crystal	symmetry	functional	atomic volume [Å3/atom]
Cs₃FI₂	P3̄m1	r2SCAN	45.7